Calculated properties

Formula; Symmetry; Case; Functional; Result
Ru3Ni; Pmm2; (001)-plane biaxial strain: -0.75%; rev-vdW-DF2; "mean density of states in a window of roughly ±0.2 eV centred on EF 1.040 states/eV per atom; mean magnitude of the group velocity on the Fermi surface 3.452 10⁵ m/s; strain energy 3.118 meV per atom; average in-plane stress (tensile positive) -4.307 GPa"
PbNiC2O6; R-3m; at p = 2.5 GPa; DFT-HSE06; "lattice parameter a 4.925 Å; c 16.21 Å; mass density 5.646 g cm⁻³; mean nearest-neighbour distance 1.510 Å; shortest center-to-vertex distance in the C coordination polyhedron 1.278 Å; maximum first-shell bond length around carbon 1.278 Å"
CaPdP; P63/mmc; lattice parameters set to SrPdP values; DFT-PBEsol; "mean nearest-neighbour distance 2.656 Å; average distance from the Ca site to its 12 nearest neighbors 3.241 Å"
NiSn4; P3121; on the lattice of IrSn4; DFT-HSE06; computed Eg 0.00 eV
PbCuO2; Cmmm; lattice parameters set to CaCuO2 values; DFT-PBEsol; Debye temperature from elastic constants 301.5 K
Sr2Pd4ZnGe3; P-4m2; on the lattice of Sr2Pd4ZnSi3; LAK; mean density of states in a window of roughly ±0.2 eV centred on EF 0.471 states/eV per atom
SrCaMgPAs; Cmc21; (100)-plane biaxial strain: +2.4%; DFT-HSE06; "lattice parameter a 4.256 Å; b 17.02 Å; c 7.429 Å; mass density 3.183 g cm⁻³; mean nearest-neighbour distance 2.779 Å; shortest center-to-vertex distance in the Mg coordination polyhedron 2.557 Å"
Zr4HfCrN6; C2/m; -; AM05; net magnetic moment μ 0.12 μB per atom